## solid Ta(NtBu)(NMe2)3, R3̄ molecular crystal, 2 f.u. per primitive unit cell, hypothetical packing using the Nb analogue as template, disorder reduced to one ordered configuration
rev-vdW-DF2 results
remark: this method missed its lab check on differences between like compounds; probably too high, as the crystal has no thermal expansion or disorder
sublimation entropy at 298 K and 1 bar: 220 J/(mol K)

## Ru(101̄5): BHOC(CH₃)(CHC(CH₃)(O))* -> BOC(CH₃)(CHC(CH₃)(O))* + H*
rev-vdW-DF2 results
B-H distance in the transition state (breaking bond): 1.83 Å
magnitude of the transition state's imaginary frequency (rigid slab): 469 cm-1
net Bader charge on the adsorbate in the transition state: -0.96 e
zero-point correction to the forward barrier: -0.10 eV

## amorphous SiO2 with 1.4 free OH per nm², etch step (*O)3SiF + HF(g) + HF(g) → (*O)2SiF2 + *OH + HF(g) (HF breaking the Si-O back bond, with a second HF as the proton's relay), at the Si that starts bonded to F at 1.58, O at 1.63, O at 1.63 and O at 1.65 Å, whose 1.65 Å bond breaks, 1.45 nm² cell
RPBE//r2SCAN+rVV10 results
remark: not checked against measurements; one patch of a glass that a learned potential made; one site of one small amorphous model; the surface is metastable, as it has a lower form
reaction energy (from the separated reactants to the separated products, at the best site found): -1.53 eV

## La-doped polar orthorhombic Hf₀.₅Zr₀.₅O₂ (Pca2₁) with La on 6.25% of cation sites and charge-compensating vacancies on 1.56% of O sites, (111) film, -2% biaxial strain, Hf₁₅Zr₁₅La₂O₆₃ SQS cell, homogeneous polarization switching via Pbcm with O crossing the cation planes
r2SCAN+rVV10 results
volume per cation site (at the transition state): 32.96 Å³
theoretical band gap (at the transition state): 3.93 eV

## gaseous Ti(SiH3)4, name: tetrakis(silyl)titanium
PBE0-D3(BJ)//ωB97X-D3(BJ) results
remark: not checked against measurements
vertical ionization energy: 8.57 eV
adiabatic ionization energy (the cation is rearranged): 5.07 eV
vertical electron affinity: 2.61 eV
adiabatic electron affinity: 3.03 eV
anion vertical detachment energy: 3.23 eV

## wurtzite GaN (space group P6₃mc), Hᵢ–P_N pair, charge 0, spin 1/2, about Cs symmetry, nucleus: Ga with 3 N at 1.92 to 1.94 Å, 1 H at 2.09 Å and 1 P at 2.24 Å, 2.09 Å from the atom with the most spin
r2SCAN on HSE06 geometries results
remark: this charge is never the stable one; the isotropic part lacks core polarization; in a test radical the isotropic part was over 25% off the all-electron value
isotropic ⁶⁹Ga hyperfine coupling a: 146 MHz
axial ⁶⁹Ga hyperfine coupling b (A∥ = a + 2b): 11.7 MHz

## gas-phase EI fragmentation ZrHF + e⁻ → [ZrF]⁺ + H + 2e⁻
CCSD(T)//ωB97X-D3(BJ) results
remark: not checked against measurements
thermochemical threshold energy at 0 K: 9.69 eV

## Be-doped GaN (P63mc, 1.39% of Ga sites substituted, 6.1×10²⁰ cm⁻³), neutral dopants in a periodic supercell, undoped r2SCAN lattice parameters
r2SCAN results
remark: not checked against measurements
mean linear lattice strain if the cell were freed: -0.145 %
lattice strain along c if the cell were freed: -0.106 %
lattice strain perpendicular to c if the cell were freed: -0.165 %
linear lattice strain per dopant density: -2.38 Å³
theoretical change in the band gap from the dopants' lattice strain alone: 0.027 eV

## tetragonal (P42/nmc) ZrO2 with N on 3.12% of the anion sites and compensating vacancies on 1.56% of the O sites, clamped to the polar phase's (001) plane at 0% biaxial strain, in its own lowest orientation, Zr32O61N2 cell
r2SCAN+rVV10 results
density: 6.011 g/cm³
effective polar phonon frequency: 215 cm-1

## ZrAl3-type Pd3Tl (space group I4/mmm), r2SCAN structure
HSE06 results
ballistic conductance per area (across the (001) plane): 0.201 ×10¹⁵ S/m²
ballistic conductance per area (across the (100) plane): 0.218 ×10¹⁵ S/m²
ballistic conductance per area (across the (110) plane): 0.212 ×10¹⁵ S/m²
ballistic conductance per area (across the (101) plane): 0.215 ×10¹⁵ S/m²
ballistic conductance per area (across the (111) plane): 0.213 ×10¹⁵ S/m²

## PbTe (space group Fm-3m), slip by 1/2[1-10] on (111)
PBEsol on r2SCAN geometries results
remark: not checked against measurements; the crystal is soft or unstable, so it depends on the cell's height
unstable stacking fault energy (relaxed only along the normal): 555 mJ/m²

## molybdenum substituted for copper at the (101)[010] symmetrical tilt grain boundary in theta-CuAl₂, substitutional at a Cu site 1.3 Å from the GB plane, one solute per 0.92 nm²
r2SCAN results
remark: not checked against measurements; a lower structure of the clean boundary exists; the solute relaxes over 1 Å off that site
segregation energy from a substitutional site in bulk CuAl2 (negative if bound): -0.26 eV

## a-In–Ga–Zn–O with cation ratio In:Ga:Zn = 4:2:3, In atom (bonded to 5 O; 3.72 Å from the defect) at an O vacancy holding one H (charge -1; as H on metal; the missing O was bonded to 3 In; nearest metals In at 1.4 Å, In at 2.1 Å, In at 2.3 Å, Zn at 2.9 Å and Zn at 3.3 Å)
r2SCAN results
remark: such values missed their lab check, which had only other elements; a learned potential made the glass; it may ionize in a larger cell; metals trap two of the electrons, and in HSE06 such forms are almost never as stable as charge +1
quadrupole coupling C_Q of ¹¹⁵In: 151 MHz
field-gradient asymmetry η: 0.39

## 4H-SiC, Nᵢ–F_C pair, 4H polytype, charge +1, spin 1/2, on the hexagonal site of C, about Cs symmetry, nucleus: C with 4 Si at 1.87 to 1.90 Å, 2.53 Å from the atom with the most spin
r2SCAN on HSE06 geometries results
remark: a lower, rearranged state exists; in a test radical the isotropic part was over 25% off the all-electron value
isotropic ¹³C hyperfine coupling a: 36.5 MHz
axial ¹³C hyperfine coupling b (A∥ = a + 2b): 10.2 MHz

## the fifth transition state in the aqueous cleavage of the Si-N bond of Si(NH2)3-NHSi(OH)3 (a cluster model of silicon nitride) by acid hydrolysis with H3O⁺, 3 further explicit waters, etchant at 1 mol/L, associative path; at this point: H transfer
ωB97M-V/SMD//B3LYP-D4 results
Si-N Wiberg bond order (bond to the leaving group): 0.47
intrinsic atomic orbital charge on the central Si: 1.75 e
intrinsic atomic orbital charge on the leaving N: -0.97 e

## monoclinic ZrO2 (space group P21/c), interstitial H next to interstitial H, charge +1, spin 1/2, about C1 symmetry, nucleus: Zr with 7 O at 2.05 to 2.29 Å, 3.32 Å from the atom with the most spin
HSE06 results
remark: this charge is never the stable one
net spin on the atom (in its Voronoi cell): 0.046 electrons
net s spin on the atom (in its PAW sphere): 0.003 electrons
net d spin on the atom (in its PAW sphere): 0.031 electrons

## Ga₃Au₆Sr₂ (space group R3̄c), structure optimized with r2SCAN
r2SCAN + Boltzmann transport with a constant relaxation time results
remark: this method missed its lab check on Hall coefficients for a constant mean free path
ordinary weak-field Hall coefficient at 295 K (negative if electron-like) (field along a): -11.7 ×10⁻¹⁰ m³/C
ordinary weak-field Hall coefficient at 295 K (negative if electron-like) (field along c): -4.33 ×10⁻¹⁰ m³/C
ordinary weak-field Hall coefficient at 295 K (negative if electron-like) (averaged over directions): -9.25 ×10⁻¹⁰ m³/C

## low-density amorphous InGaZnO₄ (5.24 g/cm³), O atom (neighbours Ga at 1.87 Å (which has 4 O), Ga at 1.88 Å (4 O), In at 2.20 Å (5 O)), quenched sample no. 8, free of defects
r2SCAN ΔSCF results
remark: not checked against measurements; a learned potential made the glass
core-level O 1s binding-energy shift (relative to its element's mean in the defect-free film): 0.62 eV

## clean monoclinic HfO₂(001), ordered monolayer of the carboxylic acid C7H6O2 (R-COOH → RCOO* + H*, R = phenyl, H* on a surface anion), coverage 3.79 molecules nm⁻², 2 per surface cell
r2SCAN+rVV10 on rev-vdW-DF2 geometries results
remark: this kind of calculation missed its lab check; such changes were mostly too negative; includes a rearrangement of the surface
change in work function on coating (the step in the vacuum level, with no band bending): -2.33 eV

## hydroxylated β-Ga₂O₃(010) with a terminal-OH coverage of 5.8 per nm² and a bridging-OH coverage of 5.8 per nm², reaction O-H* + ZnMe2 → O-ZnMe* + CH4 (first ligand exchange), 1.37 nm² surface cell
r2SCAN+rVV10 results
Bader charge of the reacting H atom at the transition state: 0.48 e
Bader charge of the reacting Zn atom at the transition state: 1.05 e
Bader charge of the reacting C atom at the transition state: -0.42 e

## wurtzite Al₀.₈₃Sc₀.₁₇N:O with 12.5% anion-site substitution and 4.17% of cation sites vacant for charge compensation, 0 GPa, Al₃₈Sc₈N₄₂O₆ quasirandom supercell, single configuration, one polar domain
r2SCAN+rVV10 results
remark: not checked against measurements
elastic constant C11: 320 GPa
elastic constant C12: 135 GPa
elastic constant C13: 122 GPa
elastic constant C33: 250 GPa
elastic constant C44: 102 GPa

## amorphous In-Ga-O with In:Ga = 3:1, O atom (neighbours Ga at 1.86 Å (which has 4 O), In at 2.09 Å (6 O), In at 2.15 Å (6 O); 3.41 Å from the defect) at an O vacancy (charge +2; the missing O was bonded to 3 In and 1 Ga; nearest metals In at 2.4 Å, In at 2.4 Å, In at 2.7 Å, Ga at 3.0 Å and Ga at 3.5 Å)
r2SCAN with half a core hole results
remark: such values missed their lab check; a learned potential made the glass; includes a lasting rearrangement of the glass
shift of the onset of the O K-edge absorption (relative to the same atom without the defect): -0.33 eV
shift of the centroid of the O K-edge absorption (relative to the same atom without the defect): 0.22 eV

## Zn and Ta co-doped wurtzite GaN (4.17% and 2.08% of cation sites, respectively), σ = 0, Ga₄₅Zn₂TaN₄₈ SQS (one configuration), lowest path found for P reversal of 48 f.u., no constraint on the path
HSE06 on r2SCAN+rVV10 geometries results
remark: not checked against measurements
switching barrier: 106.5 meV per formula unit

## second intermediate in the aqueous cleavage of the Si-H bond of Si(OH)2F-H by F⁻, 3 further explicit waters, etchant at 1 mol/L, associative path; at this point: with the bond broken and a new group on the center
ωB97M-V/SMD//B3LYP-D4 results
intrinsic atomic orbital charge on the central Si: 2.05 e
intrinsic atomic orbital charge on the leaving H: -0.53 e